DFT-r2SCAN gives a neutral S vacancy in AgZn3InS5 in P1 a total magnetic moment change ΔM upon vacancy formation of 0.00 μ_B.